Simulation summary

With HSE06, we obtain for the (110) surface of Ag2CdGeS4 (space group Pna21) (ending in CdGeS2 over AgCdS, from the bulk band edges) a CBM depth below vacuum of 4.6 eV. With HSE06, we obtain for ilmenite lithium niobate(10-17) surface (O-terminated, with a half-occupied layer of Li, O and Nb2O2 beneath, from the bulk band edges) a CBM depth below vacuum of 2.9 eV. In experiments on LiNbO3 (R3c), the electron affinity is 1.5 eV. With HSE06, we obtain for Bi2Si3O9(0001) surface (space group No. 176) (Bi-terminated, with 3 O beneath, from the bulk band edges) a CBM depth below vacuum of 0.2 eV. Calculations on the (101) surface of Cs2PdI2Br4 (space group I4/mmm) (ending in half a plane of I over Cs, from the bulk band edges) with r2SCAN+rVV10 yield a CBM depth below vacuum of 5.0 eV. With HSE06, we obtain for A-site-ordered perovskite CaCu3Mn4O12(100) surface (CaCu3O4-terminated, with 2 O beneath, from the bulk band edges) a CBM depth below vacuum of 3.9 eV. With r2SCAN, we obtain for ordered Ba0.5Ca0.5Ga2O4(010) surface (space group No. 44) (BaCaO2-terminated, with Ga2O3 beneath, from the bulk band edges) a CBM depth below vacuum of 1.4 eV. Calculations on the (103) surface of KMgP (space group P4/nmm) (ending in KP over Mg, from the bulk band edges) with HSE06 yield a CBM depth below vacuum of 1.1 eV. With HSE06, we obtain for the (110) surface of MgHg3Te4 (space group P-43m) (ending in Hg2Te2 over MgHgTe2, from the bulk band edges) a CBM depth below vacuum of 4.8 eV. Calculations on the (101) surface of LiZn(SO4)F (space group Pnma) (ending in half a plane of Li over F, from the bulk band edges) with r2SCAN yield a CBM depth below vacuum of 1.4 eV. With r2SCAN, we obtain for the (100) surface of TlAgS (space group Pnma) (ending in half a plane of Tl over S, from the bulk band edges) a CBM depth below vacuum of 3.2 eV. With HSE06, we obtain for Sr5Nb4O15(01-11) surface (space group No. 165) (terminated by SrO2 (out of SrO3), with O (out of SrO3) and O beneath, from the bulk band edges) a CBM depth below vacuum of 1.9 eV. With HSE06, we obtain for ordered Mg0.25Zn0.75S(001) surface (space group No. 6) (ZnS-terminated, with ZnS and MgS beneath, from the bulk band edges) a CBM depth below vacuum of 3.3 eV. Calculations on Bi2InCrO6(10-1) surface (space group No. 14) (O-terminated, with O beneath, from the bulk band edges) with HSE06 yield a CBM depth below vacuum of 2.7 eV. With r2SCAN+U, we obtain for the (100) surface plane of Ag2VO(P2O7) (space group No. 14) (terminated by O (out of AgO), with Ag (out of AgO) and OP beneath, from the bulk band edges) a CBM depth below vacuum of 4.8 eV. With HSE06, we obtain for Pb3P2S8(110) surface (space group No. 198) (S-terminated, with a half-occupied layer of Pb2S4, S, P, S, Pb, Pb and S beneath, from the bulk band edges) a CBM depth below vacuum of 3.4 eV. With r2SCAN, we obtain for double perovskite Sr2TmSbO6(001) surface (O-terminated, with 2 Sr beneath, from the bulk band edges) (remark: 4f levels left out) a CBM depth below vacuum of -0.1 eV. Calculations on CuTe2I(001) surface (space group No. 14) (I-terminated, with 2 Te beneath, from the bulk band edges) with HSE06 yield a CBM depth below vacuum of 4.3 eV. Calculations on the (11-20) surface of BiGaF6 (space group R-3) (ending in F over 2 F, from the bulk band edges) with HSE06 yield a CBM depth below vacuum of 3.1 eV. With HSE06, we obtain for SrBiTaO6(10-12) surface (space group No. 163) (terminated by 2 O, with O beneath, from the bulk band edges) a CBM depth below vacuum of 5.2 eV. With HSE06, we obtain for the (001) surface of YAg(CO3)2 (space group C2/c) (ending in O over O and CO, from the bulk band edges) a CBM depth below vacuum of 3.1 eV. With r2SCAN+rVV10, we obtain for Sr5Ge2P6(100) surface (space group No. 55) (terminated by a half-occupied layer of Sr, with P beneath, from the bulk band edges) a CBM depth below vacuum of 2.5 eV. Calculations on cubic antiperovskite Na3OCl(100) surface (Na2O-terminated, with NaCl beneath, from the bulk band edges) with r2SCAN yield a CBM depth below vacuum of 1.7 eV. With r2SCAN, we obtain for the (010) surface of beta-FeP4 (space group C2/c) (ending in FeP2 over 2 P, from the bulk band edges) a CBM depth below vacuum of 4.2 eV. With HSE06, we obtain for Pb2UTeO8(010) surface (space group No. 14) (O-terminated, with Pb beneath, from the bulk band edges) a CBM depth below vacuum of 3.2 eV.